compound	case	theory	remark	result
O vacancy in the interfacial region of orthorhombic Hf0.5Zr0.5O2(100) on amorphous SiO2	5.0 Å into the amorphous SiO2 from interface 1, total charge +1, reaction: Si-H-Si → Si-Si + H on a nearby anion	r2SCAN + transition-state theory with a kT/h prefactor	one path at one site in one model; not checked against measurements	log10 of the zero-point-corrected forward rate per second (at 125 °C) -5.7; log10 of the zero-point-corrected forward rate per second (at 400 °C) 2.1
the reaction Mo(CH3C(CH2)(CH3)N)((CH3)3CN)* → Mo((CH3)3CN)* + CH3C(CH2)(CH3)N* on Si-terminated tetragonal MoSi2(112)	-	RPBE//rev-vdW-DF2	a much lower path may exist; no saddle, and the path may rise further	energy of the proposed path's top above the adsorbed reactant 1.42 eV